crystal & space group & system & theory & remark & result \\
\hline
Ti$_4$MnSe$_8$ & I$\bar{4}$m2, No. 119 & neutral $\mathrm{H_{i}}$ center, supercell size: 26 atoms & GGA-PBEsol & - & density of electronic states g(E) within roughly 0.4 eV on either side of the Fermi level 0.535 states/eV per atom; degree of spin polarisation around E$_F$ 18.18 %; cell spin magnetic moment 10.68 μB; maximum site-projected spin moment 3.964 μB \\
Cd$_2$SnBr$_6$ & C2/m, No. 12 & - & HSE06+D3 & - & mean interlayer spacing ⟨d⟩ 6.481 Å \\
Ir$_5$Co$_4$ & I4/mmm, No. 139 & - & r2SCAN meta-GGA & not the ground state & cell parameter a 7.848 Å; lattice parameter c 3.780 Å; crystal density 17.07 g/cm^3; mean distance to the closest neighbouring atom 2.550 Å; shortest interatomic distance 2.471 Å \\
Zr2Ru3In & P4/mmm & neutral Zr vacancy, 24-atom cell & r2SCAN meta-GGA & - & mean radial shift ⟨Δr⟩ of the defect's first neighbours (negative if inward) -0.017 Å; maximum atomic displacement in the host lattice 0.133 Å \\
PbB$_2$Se$_4$(100) surface & I422, No. 97 & slab thickness = 14.8 Å & HSE06 hybrid DFT & - & mean distance to the closest neighbouring atom 2.204 Å; extent of the slab's atomic coordinates along the surface normal 13.52 Å; shortest interatomic distance 2.047 Å \\
RbSn$_2$Cl$_5$ & I4/mcm, No. 140 & - & GGA-PBEsol & - & modulus of rigidity (Hill average) 9.87 GPa; E$_{Hill}$ 24.43 GPa; c$_{11}$ 34.15 GPa; c$_{12}$ 14.75 GPa \\
Cu6Al & R-3m & (10-11) surface, 11.2 Å film & r2SCAN meta-GGA & - & mean distance to the closest neighbouring atom 2.477 Å; extent of the slab's atomic coordinates along the surface normal 10.36 Å; shortest interatomic distance 2.440 Å \\
Sb$_2$Te$_3$ & Fdd2, No. 43 & $\mathrm{Cd_{Sb}}$ center, 1 in every 12 substituted & r2SCAN meta-GGA & doubtful: the cells may differ in a second way, such as a distortion that only some of them made, so their differences needn't come from the stated change & substitution energy E$_{sub}$ -0.47 eV \\
YMoN$_3$(100) surface & Ama2, No. 40 & slab thickness = 3.7 Å & HSE06 hybrid DFT & - & ionisation energy 4.96 eV \\
TiHf8 & P6/mmm & - & HSE06 hybrid DFT & - & cell volume per atom 21.8 Å3/atom \\
Ti$_2$FeIr & P4/mmm, No. 123 & - & GGA-PBEsol & - & cell parameter a 2.982 Å; lattice parameter c 6.109 Å \\
La$_3$IrO$_7$ & Cmcm, No. 63 & $\mathrm{Ru_{Ir}}$ center, 1 in every 4 substituted & HISS & - & cell spin magnetic moment 9 μB; maximum site-projected spin moment 1.950 μB \\
WTlO$_4$ & Cmmm, No. 65 & - & GGA-PBEsol & - & spectral reflectance at 589 nm 24.52 %; optical constant n at 589 nm 2.623; extinction coefficient κ (λ = 589 nm) 0.879; optical constant n at 193 nm 1.405; extinction coefficient κ (λ = 193 nm) 1.037 \\
Al(110) surface & I4/mmm, No. 139 & slab thickness = 16.0 Å & GGA-PBEsol & doubtful & density of electronic states g(E) within roughly 0.2 eV on either side of the Fermi level 0.416 states/eV per atom \\
RhCoZnAl & F$\bar{4}$3m, No. 216 & - & DFT-LDA & - & density of electronic states g(E) within roughly 0.2 eV on either side of the Fermi level 0.476 states/eV per atom; mean magnitude of the group velocity on the Fermi surface 4.619 10⁵ m/s \\
GeGaSbSe & P3m1, No. 156 & freestanding sheet, 2L & MS1 & doubtful & electron affinity (EA) 4.24 eV \\